DFT results

CaMg2Bi2 (space group #164) was studied in HSE06 + SOC, where its undoped Seebeck coefficient (300 K) equals 16 μV/K, its undoped Seebeck coefficient (600 K) equals -75 μV/K and its undoped Seebeck coefficient (900 K) equals -80 μV/K.

Within r2SCAN + SOC, mobile holes (h⁺) in BaMgSe2 (space group #63) is found to have a Seebeck coefficient at 900 K (doping 1e+18 per cm³) of 690 μV/K, a Seebeck coefficient at 900 K (doping 1e+19 per cm³) of 492 μV/K, a Seebeck coefficient at 900 K (doping 1e+20 per cm³) of 299 μV/K and a Seebeck coefficient at 900 K (doping 1e+21 per cm³) of 132 μV/K.

Within r2SCAN, SrAl12O19 (space group P63mc) is found to have a powder d of 0.08 pm/V, a largest d with pump and harmonic polarised alike of 0.14 pm/V and a Miller ratio of 0.009 pm/V.

Zr11VO24 (space group #25) was studied in r2SCAN+U and HSE06, where its elastic constant (C11) equals 353 GPa, its elastic constant (C12) equals 232 GPa, its elastic constant (C13) equals 80.3 GPa, its elastic constant (C22) equals 364 GPa, its elastic constant (C23) equals 85.2 GPa and its elastic constant (C33) equals 281 GPa.

GeSiS4 (space group #82) was studied in r2SCAN, where its strongest infrared line equals 527 cm-1, its strongest infrared line's intensity equals 933 km/mol, its total infrared intensity equals 2457 km/mol and its highest polar longitudinal frequency equals 562 cm-1.

FeAlTeO6 (space group #163) was studied in r2SCAN+U and HSE06, where its static dielectric constant equals 15.3.

Hf2CN (space group #166) was studied in r2SCAN, where its rms displacement along one axis at 298 K (Hf) equals 0.050 Å, its rms displacement along one axis at 298 K (C) equals 0.057 Å and its rms displacement along one axis at 298 K (N) equals 0.061 Å.

Within r2SCAN, LiSr3Be3(BO3)3F4 (space group #160) is found to have a powder d of 0.80 pm/V, a largest d with pump and harmonic polarised alike of 1.13 pm/V and a Miller ratio of 0.237 pm/V.